{"formula": "tetragonal MnCoRu4Sn2", "sg": "P4/mmm", "xc": "r²SCAN", "enthalpy of formation [eV per atom]": -0.04}
{"formula": "tetragonal Fe2AlSb", "sg": "P4/mmm", "xc": "r²SCAN+rVV10", "enthalpy of formation [eV per atom]": 0.18}
{"formula": "triclinic AgInO(AsO4)", "sg": "P-1", "xc": "HSE06+D3", "enthalpy of formation [eV per atom]": -1.08}
{"formula": "tetragonal Pb2OsO4", "sg": "P42/mbc", "xc": "r²SCAN", "enthalpy of formation [eV per atom]": -1.14}
{"formula": "monoclinic SrGa2GeSiO8", "sg": "P21/c", "xc": "r²SCAN", "enthalpy of formation [eV per atom]": -2.50}
{"formula": "triclinic GaTe3Cl4", "sg": "P1", "xc": "r²SCAN+rVV10", "enthalpy of formation [eV per atom]": -0.82}
{"formula": "monoclinic IrTaNbO7", "sg": "P21/c", "xc": "r²SCAN+rVV10", "enthalpy of formation [eV per atom]": -2.39}
{"formula": "hexagonal Pt4Ge5", "sg": "P63/mmc", "xc": "r²SCAN", "enthalpy of formation [eV per atom]": -0.30}
{"formula": "rhombohedral Sc4ZrN2", "sg": "R3m", "xc": "r²SCAN", "enthalpy of formation [eV per atom]": -1.22}
{"formula": "monoclinic Sr2MgIn2N4", "sg": "C2/m", "xc": "r²SCAN", "enthalpy of formation [eV per atom]": -0.57}
{"formula": "orthorhombic YOsAl", "sg": "Imma", "xc": "r²SCAN", "enthalpy of formation [eV per atom]": -0.51}
{"formula": "trigonal NiCoTe3", "sg": "P-31m", "xc": "r²SCAN+rVV10", "enthalpy of formation [eV per atom]": -0.18}
{"formula": "trigonal InTiN2", "sg": "P3", "xc": "r²SCAN", "enthalpy of formation [eV per atom]": -0.97}
{"formula": "cubic PtGe3", "sg": "Pm-3m", "xc": "r²SCAN", "enthalpy of formation [eV per atom]": 0.07}
{"formula": "triclinic FeNb2O7", "sg": "P-1", "xc": "r²SCAN+U+rVV10", "enthalpy of formation [eV per atom]": -2.48}
{"formula": "orthorhombic Ge2SiS6", "sg": "Fdd2", "xc": "r²SCAN+rVV10", "enthalpy of formation [eV per atom]": -0.52}
{"formula": "Ti2NbMo", "sg": "Immm", "xc": "r²SCAN", "enthalpy of formation [eV per atom]": -0.06}
{"formula": "FeIn2SiSe6", "sg": "C2", "xc": "r²SCAN+rVV10", "enthalpy of formation [eV per atom]": -0.55}
{"formula": "trigonal CBi2", "sg": "P-3m1", "xc": "r²SCAN+rVV10", "enthalpy of formation [eV per atom]": 0.04}
{"formula": "orthorhombic Co2Pd2Te", "sg": "Fdd2", "xc": "PBEsol", "enthalpy of formation [eV per atom]": 0.10}
{"formula": "CaRuO4", "sg": "P-1", "xc": "r²SCAN", "enthalpy of formation [eV per atom]": -1.81}
{"formula": "rhombohedral NbMoMn3P5", "sg": "R3m", "xc": "r²SCAN+rVV10", "enthalpy of formation [eV per atom]": -0.65}
{"formula": "cubic Sr6ZrSe8", "sg": "Fm-3m", "xc": "r²SCAN", "enthalpy of formation [eV per atom]": -2.20}
{"formula": "tetragonal LuMn2GaGe", "sg": "I4mm", "xc": "r²SCAN", "enthalpy of formation [eV per atom]": -0.48}
{"formula": "triclinic AgMo(PO4)F2", "sg": "P-1", "xc": "r²SCAN+rVV10", "enthalpy of formation [eV per atom]": -2.06}
{"formula": "triclinic BeSnBi2", "sg": "P-1", "xc": "r²SCAN+rVV10", "enthalpy of formation [eV per atom]": 0.08}
{"formula": "ScHf5Nb2Mn11", "sg": "Pm", "xc": "r²SCAN", "enthalpy of formation [eV per atom]": -0.12}
{"formula": "tetragonal Sr2MoOS3", "sg": "P4/mmm", "xc": "r²SCAN", "enthalpy of formation [eV per atom]": -1.80}
{"formula": "triclinic Si3S7", "sg": "P1", "xc": "r²SCAN+rVV10", "enthalpy of formation [eV per atom]": -0.67}
{"formula": "tetragonal VCo2Pt", "sg": "I-4m2", "xc": "r²SCAN", "enthalpy of formation [eV per atom]": -0.28}
{"formula": "monoclinic Ru2Ag3As5", "sg": "Cm", "xc": "r²SCAN+rVV10", "enthalpy of formation [eV per atom]": -0.22}
{"formula": "CaScCF", "sg": "P21/m", "xc": "r²SCAN", "enthalpy of formation [eV per atom]": -1.72}